First-principles data

r2SCAN predicts that the (100) surface of cubic GaAgZrSc (space group F-43m) has a surface energy σ of 1.68 J m-2.
r2SCAN gives the (111) surface of cubic Al2CuCo (space group Fm-3m) a surface energy σ of 1.83 J m-2.
r2SCAN gives the (10-14) surface of rhombohedral PbIn6HfB8O24 (space group R-3) a surface energy σ of 1.09 J m-2.
r2SCAN predicts that the (001) surface of tetragonal hafnium(IV) oxide has a surface energy σ of 1.42 J m-2.